With AM05, we obtain for SiGeC2 (Ama2) an electronic DOS in a window of about ±0.4 eV centered on the Fermi energy of 0.293 states/eV per atom.
With PET-OMat-S (machine-learned potential), we obtain for V4PdZn (P4/mmm) (fixed V4NiZn cell) (remark: without LO-TO splitting) a highest optical phonon frequency at Γ of 321 cm^-1.
Calculations on LiMgBN2 (I-4m2) with HSEsol yield a calculated direct gap Eg,dir of 4.561 eV.
With PBEsol, we obtain for Ba4Se3Te (I4/mmm) a lowest zone-center optical phonon frequency (negative if imaginary) of 47.15 cm^-1, a ⟨ε∞⟩ of 5.707, a long-wavelength index of refraction (isotropic average) of 2.389 and a birefringence n∥ − n⊥ relative to the optic axis of -0.001.